Calculated properties

## Ba3Pt2Zn4 (space group C2/m)
r2SCAN results
interband part of Im ε(ω) at a photon energy of 0.5 eV: 67
interband part of Im ε(ω) at a photon energy of 0.75 eV: 39
interband part of Im ε(ω) at a photon energy of 1 eV: 26
interband part of Im ε(ω) at a photon energy of 1.25 eV: 24
interband part of Im ε(ω) at a photon energy of 1.5 eV: 19
interband part of Im ε(ω) at a photon energy of 2 eV: 11

## Sc$_{2}$MgGa$_{3}$ (space group #69)
r2SCAN results
interband part of Im ε(ω) at a photon energy of 0.5 eV: 47
interband part of Im ε(ω) at a photon energy of 0.75 eV: 33
interband part of Im ε(ω) at a photon energy of 1 eV: 33
interband part of Im ε(ω) at a photon energy of 1.25 eV: 26
interband part of Im ε(ω) at a photon energy of 1.5 eV: 24
interband part of Im ε(ω) at a photon energy of 2 eV: 22

## Ti6ZnAl (space group P4/mmm)
r2SCAN results
interband part of Im ε(ω) at a photon energy of 3 eV: 17
interband part of Im ε(ω) at a photon energy of 5 eV: 7.7

## MgPtCu$_{2}$ (space group #119)
r2SCAN results
interband part of Im ε(ω) at a photon energy of 3 eV: 8.9
interband part of Im ε(ω) at a photon energy of 5 eV: 5.8

## LaY$_{2}$Pd (space group #123)
r2SCAN results
interband part of Im ε(ω) at a photon energy of 0.5 eV: 64
interband part of Im ε(ω) at a photon energy of 0.75 eV: 50
interband part of Im ε(ω) at a photon energy of 1 eV: 34
interband part of Im ε(ω) at a photon energy of 1.25 eV: 33
interband part of Im ε(ω) at a photon energy of 1.5 eV: 26
interband part of Im ε(ω) at a photon energy of 2 eV: 17

## Ca$_{2}$Pt$_{3}$Al$_{9}$ (space group #63)
r2SCAN results
interband part of Im ε(ω) at a photon energy of 0.5 eV: 25
interband part of Im ε(ω) at a photon energy of 0.75 eV: 18
interband part of Im ε(ω) at a photon energy of 1 eV: 10
interband part of Im ε(ω) at a photon energy of 1.25 eV: 4.7
interband part of Im ε(ω) at a photon energy of 1.5 eV: 11
interband part of Im ε(ω) at a photon energy of 2 eV: 24

## Sc$_{5}$SiSe$_{4}$ (space group #87)
r2SCAN results
interband part of Im ε(ω) at a photon energy of 0.5 eV: 19
interband part of Im ε(ω) at a photon energy of 0.75 eV: 8.7
interband part of Im ε(ω) at a photon energy of 1 eV: 5.2
interband part of Im ε(ω) at a photon energy of 1.25 eV: 3.6
interband part of Im ε(ω) at a photon energy of 1.5 eV: 3.6
interband part of Im ε(ω) at a photon energy of 2 eV: 5.8

## CaPd$_{3}$Cu$_{2}$ (space group #191)
r2SCAN results
interband part of Im ε(ω) at a photon energy of 0.5 eV: 16
interband part of Im ε(ω) at a photon energy of 0.75 eV: 14
interband part of Im ε(ω) at a photon energy of 1 eV: 40
interband part of Im ε(ω) at a photon energy of 1.25 eV: 36
interband part of Im ε(ω) at a photon energy of 1.5 eV: 32
interband part of Im ε(ω) at a photon energy of 2 eV: 20